Within RPBE on rescaled r2SCAN geometries, the F-O complex (off-center substitutional F at the Ru site, interstitial O) in ruthenium (Ru) in P63/mmc, no. 194 (pair at 3.32 Å in a cell of 96 lattice sites, no bridging host atoms, 3 Ru in the first shell of F, 4 in that of O) (remark: not checked against measurements; may include binding to the vacancy beside F; the interaction reaches far, so further shells and periodic images may matter) is found to have a binding energy Eb (positive values indicate an attractive interaction) of 0.139 eV.
Within r2SCAN, the substitutional-interstitial Mn-O pair (Mn on the Cu site) in Cu in Fm-3m, #225 (periodic simulation cell of 108 sites) (remark: not checked against measurements) is found to have a binding energy of the lowest-energy configuration found (positive = attractive) of 0.478 eV.
The Ti-H pair (Ti on Al's site and interstitial H) in RuAl in Pm-3m (CsCl type structure, 108-site supercell, 3.47 Å apart, sharing 1 host neighbour, H beside 2 Ru and 2 Al) was studied in RPBE on rescaled r2SCAN geometries (remark: not checked against measurements), where its binding energy Eb (positive values indicate an attractive interaction) equals 0.001 eV.
The Mg-N pair (Mg on Mo's site and interstitial N) in Mo in Im-3m (108-site supercell, 1.91 Å apart, sharing 4 host neighbours, N beside 5 Mo) was studied in RPBE on rescaled r2SCAN geometries (remark: not checked against measurements; the interaction reaches far, so further shells and periodic images may matter), where its binding energy Eb (positive values indicate an attractive interaction) equals 0.550 eV.